Simulation summary

SrIrCl6 (C2/m) | r²SCAN+rVV10 | net spin moment: 0.1 μB/atom
W4Mo5Cr (P4/mmm) | DFT (r2SCAN) | Fermi-level density of states g(E_F) in the presence of SOC: 0.50 per eV per atom
Be2MnF6 (C2/c) | r²SCAN+U | cell volume per atom: 12 Å³/atom
Ag3Zn5 (Cmmm) | DFT (r2SCAN) | imaginary part of the interband dielectric function at 0.5 eV: 43 | imaginary part of the interband dielectric function at 0.75 eV: 18 | imaginary part of the interband dielectric function at 1 eV: 14 | imaginary part of the interband dielectric function at 1.25 eV: 20 | imaginary part of the interband dielectric function at 1.5 eV: 20 | imaginary part of the interband dielectric function at 2 eV: 16
C22H36F8I2N2O2 (P-1) | r²SCAN+rVV10 | magnitude of the N quadrupole coupling constant: 3.36 MHz | frequency of the uppermost N NQR line: 3.15 MHz | main component V_zz of the EFG tensor at I: 125 ×10²¹ V/m² | η_Q(I): 0.02 | magnitude of the I quadrupole coupling constant: 2082 MHz | frequency of the uppermost I NQR line: 624 MHz
FrEuMnSe3 (Cmcm) | r²SCAN+rVV10 | average Bader volume of Fr: 43.1 Å^3 | average Bader volume of Eu: 19.0 Å^3 | average Bader volume of Mn: 14.4 Å^3 | average Bader volume of Se: 39.2 Å^3
Lu7Te (Cmcm) | DFT (r2SCAN) | imaginary part of the interband dielectric function at 3 eV: 12 | imaginary part of the interband dielectric function at 5 eV: 5.4
Rb3PuO4(OH)2·H2O (P21/c) | r²SCAN+U | E above hull: 0.0 meV atom⁻¹ | volumetric mass density: 4.71 g/cm^3
TiTa8 (I4/mmm) | DFT (r2SCAN) | shortest Ta–Ta bond length: 2.84 Å | shortest Ti–Ta bond length: 2.86 Å
Mg4Cu2Ga3 (C2/m) | DFT (r2SCAN) | Fermi-level DOS projected onto Cu 3d orbitals (per eV per Cu atom): 0.078 | Fermi-level DOS projected onto Ga 4s orbitals (per eV per Ga atom): 0.060 | Fermi-level DOS projected onto Ga 4p orbitals (per eV per Ga atom): 0.45
Ba2BiAlTe5 (Cmc21) | r²SCAN + SOC | magnitude of the valence-band spin splitting: 5 meV | α (VB spin splitting): 0.25 eV Å | conduction-electron spin splitting: 3 meV
FrRb3I4 (Cmmm) | r²SCAN+rVV10 | electron density-of-states effective mass: 0.34 m0 | effective density of states in the conduction band at 300 K: 4.9e+18 per cm³ | energy offset of the second conduction band from the first: 0.62 eV | m_h*: 2.6 m0 | valence band DOS mass: 4.5 m0 | N_v at 300 K: 2.4e+20 per cm³